DFT results

G0W0@r2SCAN predicts that BN [P63/mmc] has a calculated least direct gap by G0W0 with spin-orbit coupling of 6.42 eV and a calculated excess of the least direct gap over the band gap by G0W0 with spin-orbit coupling of 0.70 eV.

GW (G0W0@r2SCAN) predicts that Bi<sub>2</sub>TeO<sub>6</sub> [Cmce, No. 64] has a calculated band gap of 3.21 eV.

r2SCAN+rVV10 predicts that Bi<sub>4</sub>O<sub>5</sub>S [Ccc2, No. 37] has an energy of formation of -1.21 eV/atom.

SCAN gives Li<sub>9</sub>Be<sub>2</sub>As<sub>2</sub>O<sub>2</sub>Cl<sub>3</sub> [I4/mmm, No. 139] a shear modulus of 36 GPa and a Young's modulus of 86 GPa.